DFT results

Within PET-MAD (a learned potential), a Σ9(114) grain boundary in Mo, second form, with its roomy atom taken out is found to have a segregation energy per defect of -3.10 eV, a boundary energy of 1.85 J/m² and an excess volume of 0.222 Å.
Within r2SCAN, S substituting for Ge in an amorphous Ti0.62(Si,Ge)0.38 contact film on Si0.5Ge0.5 (sample 1, site 10, 8 Ti and 1 Si neighbors) is found to have a volume added by the dopant of -3.37 Å³, an energy left once the dopant is taken out of 0.00064 eV and a volume change left once the dopant is taken out, in size of 0.0044 Å³.
Within r2SCAN (VASP, free layers: 2, k points: 12, layers: 4), oxygen on Al(111) at -2% strain is found to have a O adsorption energy at 1/4 ML of -4.53 eV, a O adsorption energy from 1/4 to 1/2 ML of -4.75 eV, a change in work function at 1/4 ML of -0.15 eV and a upright O vibration at 1/4 ML of 418 cm⁻¹.
the BCl + H3Ge–Cl insertion reaction was studied in MP2 (PySCF), where its binding energy of the complex equals 8.96 kJ/mol, its insertion barrier equals 33.59 kJ/mol and its reaction energy equals -287.60 kJ/mol.
Within r2SCAN (VASP, on a learned potential's structure, spin orbit: False), As hopping along Si²⁺-O-Sn(for Si³⁺) at a Si(110)/SiO2 interface, model A (across 30: Si-O-Si 151°) at +5.0% strain is found to have a formation energy relative to the atom in crystalline Si of 3.57 eV and an energy change in the hop of -1.47 eV.
the As impurity occupying Si site 1 in layer 2 of an amorphous Ti0.50(Si,Ge)0.50 contact to Si0.5Ge0.5 (3 Ge and 1 Si neighbors, wide sample 1) was studied in a tunnelling model on r2SCAN (VASP, relaxed), where its log10 of the contact resistivity in Ω cm² equals -9.06.
Within a tunnelling model on r2SCAN (VASP, relaxed, k points: 4, spin orbit: False), silicon contacted by amorphous Pt0.50Si0.50 (sample 1) with In in place of Si at site 1 of plane 4 (4 neighboring Si atoms) is found to have a log10 of the contact resistivity in Ω cm² of -9.14.
Within r2SCAN (VASP, relaxed), an amorphous Ti0.50Si0.50 contact on Si (sample 7) with S in place of the Si atom at site 3 in the film (adjacent to 7 Ti and 1 Si) is found to have a segregation energy from the bulk of -2.35 eV, a shift of the electron barrier of -0.00645 eV and a volume added by the dopant of 0.0302 Å³.
H3C–SiH3 bond insertion by SiH(NH2) was studied in CCSD(T) (Psi4, jul-cc-pV(D+d)Z), where its insertion barrier equals 131.26 kJ/mol and its singlet-triplet gap of the attacker equals 166.74 kJ/mol.
O2 on Ir(111) with 3/8 ML of preadsorbed O next to the pair was studied in PET-MAD (a learned potential), where its O2 dissociation barrier equals 0.00 eV and its O2 dissociative adsorption energy equals -3.90 eV.
Within PET-MAD (a learned potential, repeats: 2x2x1), xenon diffusion via O-Si⁴⁺-O around site 60 in amorphous SiO2 model A (Si-O-Si bond angles of 133° and 140°) is found to have a formation energy relative to the atom in crystalline Si of -6.94 eV and an energy change in the hop of 0.687 eV.
Within a tunnelling model on r2SCAN (VASP, relaxed), B for Si in plane 4 (site 1, with 4 Si as neighbours) at a contact of amorphous Ti0.50Si0.50 on Si, sample 1 is found to have a log10 of the contact resistivity in Ω cm² of -9.21.